{"formula": "cubic MgTaRuIr", "sg": "F-43m, No. 216", "xc": "PBE0", "calculated largest energy gap near the Fermi level [eV]": 1.090, "calculated HOMO-LUMO energy gap ΔE_HL [eV]": 1.090}